When Cs₃Ag₂Cl₃IBr (I-4m2, No. 119) is calculated with rVV10 (remark: doubtful: it includes the strain energy of another functional's geometry), the formation energy from the elements is -1.4 eV atom⁻¹.